r2SCAN run on Mo transport along the Σ11 (113)/[1-10] symmetric tilt grain boundary in face-centred cubic Rh (remark: this method missed its lab check) finished: energy of Mo in the substitutional position above its ground-state configuration there = 0.00 eV, relative energy of the substitutional Mo–vacancy pair on Rh sites, referenced to the most stable Mo state there = 1.47 eV
PBEsol run on diffusion of Mo along the Σ3 (112) symmetric tilt grain boundary with a [1-10] tilt axis in bcc W (remark: the same calculation in r2SCAN missed its lab check) finished: energy of Mo in the substitutional position above its ground-state configuration there = 0.00 eV, relative energy of the substitutional Mo–vacancy pair on W sites, referenced to the most stable Mo state there = 3.05 eV